Measurements on Ge (Fd-3m) find a defect level above the valence band of 0.12 eV (for Cr, 300 K, acceptor). We ran DFT (r2SCAN) on chromium on a lattice site (CrGe) in germanium (Ge) (lowest-energy structure taken separately for each charge) and found that its acceptor ionization energy (-/0) is 0.36 eV, its pressure dependence of the (0/-1) level above EV, d(ET − EV)/dP is 7 meV/GPa and its pressure coefficient of EC − ε(0/-1) is 40 meV/GPa.

When the Σ3 (11 11 -4)/(1 1 16)[1-10] asymmetric tilt grain boundary in bcc Mo is calculated with DFT-PBEsol (remark: the same calculation in r2SCAN missed its lab check), the grain boundary energy is 1.451 J m-2.

When the gas-phase DEA reaction CH3Br + e⁻ → CH2Br + H⁻ is calculated with B2GP-PLYP-D3(BJ)//ωB97X-D3(BJ) (remark: not checked against measurements), the thermochemical threshold at 0 K is 3.68 eV.

We ran LAK on r²SCAN geometries on an In atom (bonded to 5 O; 3.81 Å from the defect) at interstitial H (charge +1; as a hydroxyl; nearest metals Zn at 2.4 Å, Zn at 2.6 Å, In at 2.7 Å, Ga at 3.0 Å and In at 3.0 Å) in amorphous InGaZnO4 generated with a cooling rate of 270 K/ps (remark: such values missed their lab check, which had only other elements; a learned potential made the glass; includes a lasting rearrangement of the glass) and found that its ¹¹⁵In nuclear quadrupole coupling constant (C_Q) is 324 MHz.

We ran RPBE//rev-vdW-DF2 on the reaction cyclo[C(CH2CH3)CH2CH2CH2CH2]* → cyclo[C(CH2CH3)CH2CH2CH2CH]* + H* on Ir(111) (remark: not checked against measurements) and found that its reaction energy for separately adsorbed reactants and products is -0.21 eV.

We ran LAK + Boltzmann transport with a constant mean free path on LiAg (I41/amd, #141) (r2SCAN-optimized geometry) (remark: the same calculation in r2SCAN missed its lab check; the lattice has imaginary phonons at 295 K in one or more functionals; the mean Hall coefficient's sign depends on the scattering that is assumed) and found that its single-band carrier concentration at 295 K from the absolute value of the mean RH is 5.41 ×10²² cm⁻³ and its Hall mobility per nanometre of carrier mean free path (T = 295 K) is 1.10 cm² V⁻¹ s⁻¹.

When the reaction Ru(CO)3(tmm·H)* + H2 → Ru(CO)2(tmm·H)(H2)* + CO on amorphous SiO2 with 4.1 OH per nm², carrying the product of O-H* + Ru(tmm)(CO)3 → O-Ru(CO)3(tmm·H)* (1.45 nm² cell, gas at 10 Pa) is calculated with transition-state theory on ωB97M-V//r²SCAN+rVV10 (remark: not checked against measurements; a lower path may exist; one patch of a glass that a learned potential made; the ligand could probably leave far faster unaided; the slab has a lower form; with estimated vibrations), the log₁₀ of the net reaction rate per surface site (s⁻¹) at 150 °C, side reactions ignored is -12.8, the log₁₀ of the net reaction rate per surface site (s⁻¹) at 250 °C, side reactions ignored is -9.7, the log₁₀ of the net reaction rate per surface site (s⁻¹) at 350 °C, side reactions ignored is -7.6 and the log₁₀ of the net reaction rate per surface site (s⁻¹) at 450 °C, side reactions ignored is -6.0.

We ran ωB97M-V//PBE0-D3(BJ) on the gas-phase reaction Zr(OtBu)4 → Zr(OtBu)3 + OtBu (remark: not checked against measurements) and found that its BDE at 298 K is 484.9 kJ/mol, its free energy change ΔG for the reaction at 298 K, 1 bar is 430 kJ/mol, its free energy change ΔG for the reaction at 500 K, 1 bar is 389 kJ/mol and its free energy change ΔG for the reaction at 700 K, 1 bar is 349 kJ/mol.